DFT results

bare amorphous InGaZnO4, F atom (in a molecule with no bond to the surface; bonded to Cl; 0.4 Å above the adsorbate-free surface's top heavy atom) of intact adsorbed ClF3, coverage 0.86 per nm² | HSE06 ΔSCF on r²SCAN+rVV10 geometries (remark: not checked against measurements; one small patch, and a learned potential made the glass; partly dissociated, with a bond stretched by over 18%; at best metastable, as a reacted form is lower; less sure, as electrons probably drifted into a level that the hole pulls down) | F 1s core-level binding energy shift ΔEB referenced to F in the 1.71 Å F–Cl bond of the free ClF₃ molecule -0.57 eV
Ga-site-doped GaAs (F-43m) with 6.9×10²⁰ Sn atoms per cm³ (3.12% of that sublattice), regularly spaced neutral dopants, constrained to the pristine r2SCAN cell, no SO coupling | r2SCAN (remark: the same calculation in HSE06 missed its lab check) | theoretical dopant-induced band-gap change ΔEg between host-derived band edges -0.031 eV
α-cristobalite SiO₂(101) surface with 2.4 trimethylsiloxy groups/nm² and 2.4 OH/nm², etch step (*O)Si(CH3)3 + HF(g) + H2O(g) → (*O)SiF(CH3)2 + CH4(g) + H2O(g) (HF replacing CH3, with H2O as the proton's relay), surface unit cell of 1.63 nm² | r²SCAN+rVV10 | Bader charge of the reacting Si at the TS 3.09 e | Bader charge of the reacting C at the TS -0.72 e | Bader charge of the reacting F at the TS -0.87 e | Bader charge of the reacting O at the TS -1.18 e
amorphous In-Zn oxide (In:Zn = 1:3), O atom (bonded to 4 Zn; 3.26 Å from the defect) (the lower in shift of 2 such) at an O vacancy holding one H (charge -1; as H on metal; the missing O was bonded to 1 In and 3 Zn; nearest metals Zn at 1.5 Å, Zn at 2.0 Å, Zn at 2.1 Å, In at 2.1 Å and In at 3.5 Å) | r2SCAN (remark: not checked against measurements; a learned potential made the glass; it may ionize in a larger cell; metals trap two of the electrons, and in HSE06 such forms are almost never as stable as charge +1; without the cell's charged background, about 0.2 eV higher per unit of positive charge; with the core hole its sign may differ) | O 1s binding energy shift in the initial-state approximation, relative to the O mean in the pristine film 0.02 eV | initial-state contribution to the O 1s binding energy shift, referenced to the same atom with no defect present -0.15 eV
gaseous LaCp2(NEt2) | PBE0-D3(BJ) | shortest La–C bond distance between the central atom and a ligand 2.817 Å | longest La-C bond length, centre to ligand 2.842 Å | distance from the central La to the ligand N atom 2.292 Å | IAO atomic charge at the La centre 1.15 e | Q_Bader of the central La 1.95 e
As-site-doped InAs (F-43m) with 2.8×10²⁰ Bi atoms per cm³ (1.56% of that sublattice), ordered neutral dopants, undoped-host lattice (r2SCAN+rVV10), site sym. -43m | r2SCAN (remark: not checked against measurements) | average Bi nearest-neighbor distance 2.817 Å | shift of Bi away from its nominal lattice site 0.00 Å | mean undoped-host bond length at the substitution site 2.634 Å
O-adsorbed cubic TaN(100) (θ = 1.3 O/nm², initially adsorbate-free surface), surface unit cell of 0.77 nm² | r²SCAN+rVV10 (remark: a rebuilt layer, which a real surface needn't reach; the starting surface has a lower form) | mean net atomic charge (Bader) before modification, surface Ta that gains 1 added O neighbours 1.90 e | mean net atomic charge (Bader) after modification, surface Ta with 1 added O neighbours 2.51 e | initial mean bond distance to back-bonded N neighbors, intact bonds, for surface Ta that takes up 1 added O 2.220 Å | avg. Ta-N back bond length, modified surface, intact bonds, surface Ta with 1 added O 2.211 Å
BN (space group F-43m), C on N's site, charge -1, no free-carrier scattering, 1e20 defects/cm³ | r²SCAN + T-matrix and Boltzmann transport (remark: this method missed its lab check on dopants that give free carriers) | average defect scattering rate of 3 THz phonons from mass contrast alone 0.00056 ns⁻¹ | average defect scattering rate of 4 THz phonons from mass contrast alone 0.0018 ns⁻¹ | average defect scattering rate of 6 THz phonons from mass contrast alone 0.0094 ns⁻¹ | average defect scattering rate of 8 THz phonons from mass contrast alone 0.031 ns⁻¹ | average defect scattering rate of 12 THz phonons from mass contrast alone 0.19 ns⁻¹ | average defect scattering rate of 16 THz phonons from mass contrast alone 0.91 ns⁻¹
dissociative attachment process e + TeO₂Br → Br + TeO₂⁻ in the gas phase | ωB97M-V//ωB97X-D3(BJ) (remark: not checked against measurements) | thermochemical threshold Eth(0 K) -1.64 eV
an isolated pair of neutral Fe and Pt atoms, lowest electronic state found, the interaction energy over the bare nuclei's repulsion | scalar-relativistic r²SCAN (remark: not checked against measurements) | screening function φ(0.3 Å) 0.114 | screening function φ(0.35 Å) 0.0875 | screening function φ(0.4 Å) 0.0677 | screening function φ(0.45 Å) 0.0534 | screening function φ(0.5 Å) 0.0427 | screening function φ(0.6 Å) 0.0276
amorphous Al₂O₃ with 7.2 OH groups/nm², B atom (bonded to 3 F, and to O of the surface) of intact adsorbed BF3, 0.90 nm⁻² coverage | r²SCAN on r²SCAN+rVV10 geometries (remark: one small patch, and a learned potential made the glass; the surface is metastable, as it has a lower form; a bond of the surface opens) | B Bader charge (ground state) 2.46 e | B Bader charge (core-hole state, incl. hole charge) 2.33 e | increase in the adsorbate's Bader electron population with the core hole (an overestimate of the charge transfer) 0.40
gas-phase reaction [TaH5]2 → 2 TaH5 | a collision-limit estimate on ωB97M-V//PBE0-D3(BJ) (remark: not checked against measurements) | log10 of the upper limit to the high-pressure-limit rate constant (s⁻¹) at 200 °C -12.9 | log10 of the upper limit to the high-pressure-limit rate constant (s⁻¹) at 300 °C -7.5 | log10 of the upper limit to the high-pressure-limit rate constant (s⁻¹) at 400 °C -3.6
isolated neutral Ag–Cd diatomic system, spin treatment: unrestricted, state: lowest found | scalar-relativistic CCSD(T) (remark: unlike r2SCAN's) | difference between the numbers of majority- and minority-spin electrons at 0.9 Å 1
ordered In₀.₇₅Al₀.₂₅As (space group P4̄3m), substitutional iron on the indium site, chemically ordered alloy | DD-RSH-CAM (remark: spin-orbit coupling matters here, and is left out; less sure for a partly filled d or f shell; this method missed its lab check) | (0/−1) level relative to the valence band maximum 0.40 eV | (0/−1) level's depth below the conduction band minimum 0.76 eV
amorphous indium zinc oxide with an atomic In:Zn ratio of 1:1, O atom (bonded to 3 In and 1 Zn at 1.92 to 2.26 Å), sample 4, generated by quenching, no defect introduced | r²SCAN with semicore states (remark: such values missed their lab check; a learned potential made the glass; the sign means little, as η is near 1) | C_Q (e²qQ/h) of ¹⁷O -1.72 MHz
am-In₂O₃, O atom (neighbours In at 2.05 Å (which has 6 O), In at 2.11 Å (6 O), In at 2.20 Å (6 O), In at 2.23 Å (6 O)), undefected host, quenched structure no. 4, broadening width 1 eV, energies corrected to reproduce the experimental peak in ZnO | r²SCAN with a full core hole (remark: such values missed their lab check; a learned potential made the glass) | onset energy of the oxygen K-edge NEXAFS spectrum at the 0.25 Mb level 532.20 eV | E_centroid (O K-edge XAS, 528–548 eV) 538.24 eV | O K-edge XAS peak position (1st of 2 peaks) 533.8 eV | O K-edge absorption peak energy (2nd of 2 peaks) 537.3 eV